At the HSE06 level, TiTa2W5 in Pm shows a ΔHf of -0.03 eV/atom.
According to mBEEF, CoFe in Pmma, #51 (remark: not the ground state; doubtful: it includes the strain energy of another functional's geometry) has a ΔHf of 0.20 eV/atom.
At the GGA-PBEsol level, Mn7Ni in Pmmm, #47 (remark: doubtful) shows a ΔHf of 0.00 eV/atom.
According to BLYP, ScNi3Ga2 in P63/mmc (remark: doubtful: it includes the strain energy of another functional's geometry) has a ΔHf of -0.47 eV/atom.
According to PET-OMAD-S (machine-learned potential), RbLi3Al4H4 in Pm has a ΔHf of -0.06 eV/atom.
At the r²SCAN level, Mg2NaAlSe4 in I-42m shows a ΔHf of -1.33 eV/atom.
At the PET-OMAD-S (machine-learned potential) level, Pd3Au2Ga2 in C2/m, #12 shows a ΔHf of -0.42 eV/atom.
According to SG4, Cd3ZnTe4 in C2/m, #12 (remark: doubtful: it includes the strain energy of another functional's geometry) has a ΔHf of -0.20 eV/atom.
According to LDA, ScCu2Zn in Fm-3m, #225 has a ΔHf of -0.28 eV/atom.
At the GGA-PBEsol level, FeCoPt in P6_3/mmc, #194 shows a ΔHf of -0.08 eV/atom.
According to r2SCAN+rVV10, Hf2SnV2S10 in P-3m1, #164 has a ΔHf of -1.26 eV/atom.
At the OFR2 level, VWRu2Ni4Si10 in C2, #5 (remark: doubtful: it includes the strain energy of another functional's geometry) shows a ΔHf of -0.32 eV/atom.